Calculated properties

r²SCAN+rVV10 gives Sc2HgSe2Te2 in C2, No. 5 a hole mass (harmonic mean over directions) of 1.627 m_e. MS2 predicts that Sr$_3$OS$_2$ in P$\bar{3}$m1 has a hole mass (harmonic mean over directions) of 0.632 m_e. PBEsol predicts that RbAg$_2$H$_2$F in I4/mmm has a hole mass (harmonic mean over directions) of 0.155 m_e. rev-vdW-DF2 predicts that InGa3AlP5 in R3m has a hole mass (harmonic mean over directions) of 0.253 m_e. PBEsol gives ordered In$_{0.5}$Ga$_{0.5}$BN$_2$ in I$\bar{4}$2m a hole mass (harmonic mean over directions) of 0.466 m_e, a shear modulus (Hill average) of 139.2 GPa, a Young's modulus (Hill average) of 349.7 GPa, an elastic constant C11 of 353.6 GPa and an elastic constant C12 of 168.8 GPa. PBEsol gives PbMgSSe in C2/m a hole mass (harmonic mean over directions) of 0.506 m_e. r2SCAN predicts that HfNb2O7 in Pa-3 has a hole mass (harmonic mean over directions) of 5.207 m_e. LDA predicts that LiYPdSn in F$\bar{4}$3m has a hole mass (harmonic mean over directions) of 0.264 m_e.